{"formula": "C20H28Se4", "sg": "P-1, #2", "case": "in the C20H28S4 lattice", "xc": "HSE06+D3", "theoretical smallest direct gap [eV]": 1.826, "hole mass (harmonic mean over directions) [m_e]": 1.193}
{"formula": "TaSeS", "sg": "Pm", "xc": "vdW-DF", "density of states within about 0.4 eV of the Fermi level [states/eV per atom]": 0.532}
{"formula": "HfFeRhTl", "sg": "F-43m", "xc": "DFT-LDA", "theoretical band gap [eV]": 0.0}
{"formula": "Ag2CdSiS2Se2", "sg": "C2", "case": "+1.6% biaxial strain in the (001) plane", "xc": "r2SCAN meta-GGA", "onset of strong absorption (10 per μm) [eV]": 2.777, "reflectance at 589 nm [%]": 22.77, "refractive index at 589 nm": 2.813, "extinction coefficient at 589 nm": 0.175, "refractive index at 193 nm": 2.222, "extinction coefficient at 193 nm": 1.523}
{"formula": "Pt2NiZn", "sg": "Pmmm, #47", "case": "AFM, alternating (100) planes", "xc": "DFT (PBEsol)", "theoretical band gap [eV]": 0.0}
{"formula": "Ta2Mo2CN3", "sg": "P3m1", "case": "+0.5% uniaxial strain along [0001]", "xc": "PET-MAD-S 1.6 (machine-learned potential)", "volume [Å³/atom]": 11}
{"formula": "MgAl2Nb6C3", "sg": "Cm, #8", "case": "Cm configuration, 33% heteroatomic pairs", "xc": "r2SCAN+D3(BJ)", "density of states within about 0.4 eV of the Fermi level [states/eV per atom]": 0.389, "energy relative to the Cm order with 67% unlike pairs [meV/atom]": 6.112}
{"formula": "CuFeBr2I2", "sg": "P1, #1", "case": "biaxial ε∥ = -1%, (010) plane", "xc": "DFT (PBEsol)", "electron effective mass [m_e]": 3.64}
{"formula": "CsNa2SbSe4", "sg": "I-42m", "case": "+1.6% uniaxial strain along [100]", "xc": "HSE06 hybrid DFT", "theoretical smallest direct gap [eV]": 2.727, "hole mass (harmonic mean over directions) [m_e]": 1.618, "energy relative to the unstrained cell [meV/atom]": 0.678, "uniaxial stress, positive in tension [GPa]": 0.419}
{"formula": "Ag2CdZrSSe3", "sg": "Amm2, #38", "xc": "r2SCAN meta-GGA", "volume [Å³/atom]": 27}
{"formula": "Co9InSn2", "sg": "P-3m1, #164", "xc": "r2SCAN meta-GGA", "magnetic moment [μB/atom]": 1.1}
{"formula": "V3FeAl2C2", "sg": "P3m1, #156", "xc": "PBEsol+DMFT", "largest lasting moment of a d shell in the paramagnet [μB]": 0.781, "largest instantaneous moment of a d shell [μB]": 1.838, "mass enhancement of the quasiparticles": 1.608}
{"formula": "SrPdFeSb2", "sg": "F222, #22", "xc": "r2SCAN meta-GGA", "remark": "doubtful: it includes the strain energy of another functional's geometry", "formation energy [eV/atom]": -0.6}
{"formula": "C5H5BO4", "sg": "P2_1/c, #14", "xc": "vdW-DF", "remark": "doubtful", "electron effective mass [m_e]": 6.51}
{"formula": "Ga4Al2As3Sb3", "sg": "P3m1, #156", "xc": "HSE06 hybrid DFT", "theoretical band gap [eV]": 0.4}
{"formula": "SnPb2Si13", "sg": "P-42m, #111", "case": "biaxial ε∥ = +1.2%, (001) plane", "xc": "DFT (PBEsol)", "volume [Å³/atom]": 23}
{"formula": "AlBPSb", "sg": "Pm, #6", "xc": "PET-OMAD-S (machine-learned potential)", "volume [Å³/atom]": 19}
{"formula": "wurtzite zinc sulphide", "sg": "P6_3mc, #186", "xc": "G0W0+BSE", "refractive index at 589 nm with excitons": 2.537, "observed": "ZnS (cubic): refractive index 2.368 (wavelength not clearly stated)"}
{"formula": "ScFeGe", "sg": "I4/mmm, #139", "case": "ISPIN = 1", "xc": "SOGGA11", "volume [Å³/atom]": 17}
{"formula": "Sc5Sn4", "sg": "C2/m", "xc": "DFT (PBEsol)", "volume [Å³/atom]": 22}
{"formula": "Zr5Te4", "sg": "I4/m, #87", "case": "biaxial ε∥ = -3%, (001) plane", "xc": "optB86b-vdW", "density of states within about 0.2 eV of the Fermi level [states/eV per atom]": 0.585}
{"formula": "Fe4CoNi15", "sg": "P4/mmm, #123", "xc": "r2SCAN meta-GGA", "remark": "without LO-TO splitting", "highest zone-center phonon [cm-1]": 293}
{"formula": "Hf2Se3", "sg": "C2/m", "xc": "HSE12", "density of states within about 0.2 eV of the Fermi level [states/eV per atom]": 0.335}
{"formula": "TiAlO3", "sg": "Pnma, #62", "case": "+3% [010] uniaxial strain", "xc": "r2SCAN meta-GGA", "lattice constant a [Å]": 5.142, "lattice constant b [Å]": 7.314, "lattice constant c [Å]": 4.824, "density [g/cm³]": 4.497, "mean distance to the nearest neighbour [Å]": 1.918, "shortest distance from Ti to its first shell of neighbours [Å]": 2.035}